DFT results

Task: estimate the r²SCAN result for Li₂Mn₂Hg₁₃O₃ (space group P-1, #2).
Answer: maximum local magnetic moment 3.97 μ_B, net magnetization 0.00 T, unsigned degree of spin polarisation at E_F 0.0 % and FM stabilisation energy against the most favourable competing order -43 meV per magnetic atom

Q: What does r²SCAN give for CrRh (space group P4/mmm, #123)?
A: The maximum local magnetic moment is 2.91 μ_B, the net magnetization is 0.00 T, the unsigned degree of spin polarisation at E_F is 0.0 % and the FM stabilisation energy against the most favourable competing order is -224 meV per magnetic atom.

Task: estimate the r2SCAN+U result for Mg₄Mn₂TiO₈ (space group I4/mmm, #139).
Answer: maximum local magnetic moment 4.17 μ_B, net magnetization 0.00 T and FM stabilisation energy against the most favourable competing order -63.1 meV per magnetic atom

Task: estimate the r2SCAN+U result for V₂ReBr₈ (space group C2/m, #12).
Answer: maximum local magnetic moment 2.51 μ_B, net magnetization 0.00 T and FM stabilisation energy against the most favourable competing order -30 meV per magnetic atom

Task: estimate the r²SCAN result for BiAlIrO6 (space group P-31c).
Answer: maximum local magnetic moment 1.01 μ_B, net magnetization 0.00 T and FM stabilisation energy against the most favourable competing order -84.5 meV per magnetic atom

Task: estimate the r2SCAN+rVV10 result for MnRh₂TeSe₃ (space group Imm2, #44).
Answer: maximum local magnetic moment 4.14 μ_B, net magnetization 0.00 T and FM stabilisation energy against the most favourable competing order -87 meV per magnetic atom

Task: estimate the r2SCAN+rVV10 result for Mn₂PtAl₂ (space group Cmmm, #65).
Answer: maximum local magnetic moment 3.89 μ_B, net magnetization 0.00 T, unsigned degree of spin polarisation at E_F 0.0 % and FM stabilisation energy against the most favourable competing order -21.5 meV per magnetic atom

Task: estimate the r2SCAN+rVV10 result for Cs₂CrPS₅ (space group P2₁, #4).
Answer: maximum local magnetic moment 2.51 μ_B, net magnetization 0.00 T and FM stabilisation energy against the most favourable competing order -106 meV per magnetic atom

Task: estimate the r²SCAN result for CrGeO4 (space group I41md).
Answer: maximum local magnetic moment 1.78 μ_B, net magnetization 0.41 T, unsigned degree of spin polarisation at E_F 100 % and FM stabilisation energy against the most favourable competing order 30 meV per magnetic atom

Q: What does r2SCAN+U give for vanadium dioxide (space group Pmn2₁, #31)?
A: The maximum local magnetic moment is 0.82 μ_B, the net magnetization is 0.39 T and the FM stabilisation energy against the most favourable competing order is 3.7 meV per magnetic atom.

Task: estimate the r²SCAN result for GdAl3 (space group P63/mmc).
Answer: maximum local magnetic moment 7.15 μ_B, net magnetization 0.00 T, unsigned degree of spin polarisation at E_F 0.0 % and FM stabilisation energy against the most favourable competing order -24 meV per magnetic atom

Q: What does r2SCAN+rVV10 give for Cs₂CuPdF₆ (space group I4/mmm, #139)?
A: The maximum local magnetic moment is 1.28 μ_B and the net magnetization is 0.00 T.